PBE+D3(BJ) gives Ag2AlInTe4 [C2, no. 5] (remark: doubtful: it includes the strain energy of another functional's geometry) a ΔH_mix relative to AgInTe2 (I-42d) and AgAlTe2 (I-42d) of 0.260 meV per atom.
RPBE gives Ag4AlIn3Te8 [C2, no. 5] (remark: doubtful: it includes the strain energy of another functional's geometry) a ΔH_mix relative to AgInTe2 (I-42d) and AgAlTe2 (I-42d) of 0.354 meV per atom.